At the PET-OMAD-S (machine-learned potential) level, a substitutional tantalum impurity at the scandium site (Ta_{Sc}) (site 2 of 2) in Sc6CdIn (P-6m2, #187) (1-in-18 replacement) shows a substitution energy of 0.89 eV.
At the rev-vdW-DF2 level, S substituting for N (site 1 of 2) in β-Ge3N4 (P63/m) (1 in 16) (remark: doubtful: it includes the strain energy of another functional's geometry) shows a substitution energy of 2.11 eV.
According to MACE-MPA-0 (machine-learned potential), a substitutional indium impurity at the aluminum site (In_{Al}) (11-fold site) in Pt2Al3 (P-3m1, #164) (1-in-18 replacement) has a substitution energy of 1.16 eV.
According to r2SCAN+D3(BJ), a substitutional zinc impurity at the gold site (Zn_{Au}) in purple plague (AuAl2) (1-in-16 replacement) (remark: doubtful) has a substitution energy of 1.29 eV.
At the r²SCAN level, a substitutional cobalt impurity at the platinum site (Co_{Pt}) in half-Heusler YPtBi (1-in-8 replacement) (remark: doubtful) shows a substitution energy of 2.35 eV.
According to r²SCAN, a substitutional nitrogen impurity at the oxygen site (N_{O}) (next to 2 Ti) in Pb2ZrTiO6 (Pmm2, #25) (1-in-24 replacement) (remark: doubtful: it includes the strain energy of another functional's geometry) has a substitution energy of 4.96 eV.
According to SevenNet-l3i5 (machine-learned potential), a substitutional antimony impurity at the nitrogen site (Sb_{N}) (site 1 of 6) in InGa5N6 (Cm, #8) (1-in-18 replacement) has a substitution energy of 6.47 eV.
At the PBEsol level, Sc substituting for W in WMoS2Te2 (P3m1) (1 in 4) (remark: doubtful: it includes the strain energy of another functional's geometry) shows a substitution energy of -0.89 eV.
At the r2SCAN+D3(BJ) level, a substitutional strontium impurity at the scandium site (Sr_{Sc}) in Y3ScCu4 (Im-3m, #229) (1-in-4 replacement) shows a substitution energy of 0.66 eV.
According to r2SCAN+D4, a substitutional gallium impurity at the zinc site (Ga_{Zn}) in HgZnTe2 (R3m, #160) (1-in-7 replacement) has a substitution energy of 1.13 eV.
At the PBEsol+D3 level, a substitutional phosphorus impurity at the tellurium site (P_{Te}) (site 3 of 3) in Mg2Zn2SeTe3 (Pm, #6) (+2% biaxial strain in the (001) plane ({0001} of the parent hexagonal lattice), 1 in 12 substituted) (remark: doubtful: it includes the strain energy of another functional's geometry) shows a substitution energy of 1.64 eV.
At the PBE level, a substitutional lithium atom (Li_{Ag}) in Ag (Fm-3m, #225) (1-in-27 replacement) shows a substitution energy of -0.64 eV.
At the PBEsol level, a substitutional arsenic impurity at the tellurium site (As_{Te}) in NaAlSTe (Pmm2, #25) (1-in-8 replacement) (remark: doubtful) shows a substitution energy of 0.50 eV.
At the PBE level, V substituting for Sn (site 2 of 2) in SnSiO4 (P2) (1 in 6) (remark: doubtful) shows a substitution energy of -2.84 eV.
According to MACE-MPA-0 (machine-learned potential), a substitutional lithium impurity at the copper site (Li_{Cu}) in Au3Cu (Pm-3m, #221) (1-in-8 replacement) has a substitution energy of -1.32 eV.
According to PBEsol, Co substituting for Ru in LaRu2Al2B (P4/mmm) (1 in 8) (remark: doubtful: it includes the strain energy of another functional's geometry) has a substitution energy of 0.54 eV.
At the vdW-DF-cx level, a substitutional iron impurity at the molybdenum site (Fe_{Mo}) (site 2 of 2) in TiMo2NbS8 (P3m1, #156) (1-in-6 replacement) (remark: doubtful: it includes the strain energy of another functional's geometry) shows a substitution energy of 2.84 eV.
According to rev-vdW-DF2, a substitutional zinc impurity at the copper site (Zn_{Cu}) (6-fold site) in LuCu5 (F-43m, #216) (1-in-20 replacement) (remark: doubtful: it includes the strain energy of another functional's geometry) has a substitution energy of -0.15 eV.
According to PBE+D3(BJ), a substitutional antimony impurity at the sulfur site (Sb_{S}) (site 5 of 5) in Sn4S5Se3 (P1, #1) (1-in-10 replacement) has a substitution energy of 1.72 eV.
According to r2SCAN+rVV10, a substitutional germanium impurity at the carbon site (Ge_{C}) in Hf2TiCN2 (P3m1, #156) (1-in-4 replacement) (remark: doubtful: it includes the strain energy of another functional's geometry) has a substitution energy of 4.15 eV.
At the LAK level, a substitutional niobium impurity at the titanium site (Nb_{Ti}) in Hf3TiN4 (Pm-3m, #221) (1-in-4 replacement) (remark: doubtful: it includes the strain energy of another functional's geometry) shows a substitution energy of 1.36 eV.
According to PBE+D3, a substitutional sulfur impurity at the iodine site (S_{I}) in Sr2H3I (P-3m1, #164) (1-in-4 replacement) (remark: doubtful: it includes the strain energy of another functional's geometry) has a substitution energy of 1.08 eV.
At the PET-OMat-S (machine-learned potential) level, a substitutional barium impurity at the sodium site (Ba_{Na}) (site 1 of 2) in Na3PaF8 (I4/mmm, #139) (1-in-6 replacement) shows a substitution energy of -1.50 eV.
At the PBEsol level, C substituting for N (site 2 of 3) in YSc4N5 (R-3m) (1 in 15) shows a substitution energy of 4.11 eV.
At the PET-OMAD-S (machine-learned potential) level, a substitutional aluminum impurity at the tin site (Al_{Sn}) in SnSi5C6 (P3m1, #156) (1-in-4 replacement) shows a substitution energy of -1.98 eV.
According to r2SCAN+D3(BJ), a substitutional phosphorus impurity at the sulfur site (P_{S}) in Mo2SSe3 (P3m1, #156) (1-in-4 replacement) has a substitution energy of 1.67 eV.
According to PET-MAD-S 1.6 (machine-learned potential), a substitutional cadmium impurity at the indium site (Cd_{In}) (6-fold site) in Ni2In3 (P-3m1, #164) (1-in-18 replacement) has a substitution energy of 0.41 eV.
At the PBEsol level, a substitutional aluminum impurity at the zinc site (Al_{Zn}) in ScZnInO4 (R3m, #160) (1-in-4 replacement) shows a substitution energy of -2.61 eV.
At the r²SCAN level, a substitutional gold impurity at the cadmium site (Au_{Cd}) in greenockite (CdS) (1-in-18 replacement) shows a substitution energy of 2.75 eV.
According to LDA, Cl substituting for Se in rock-salt SrSe (Fm-3m) (1 in 16) has a substitution energy of 0.02 eV.
At the PBE level, a substitutional oxygen impurity at the germanium site (O_{Ge}) in zinc-blende SiGe (1-in-16 replacement) (remark: doubtful) shows a substitution energy of -0.90 eV.
At the LDA level, a substitutional lead impurity at the boron site (Pb_{B}) in BAl3P2As2 (P3m1, #156) (1-in-4 replacement) (remark: doubtful: it includes the strain energy of another functional's geometry) shows a substitution energy of -0.17 eV.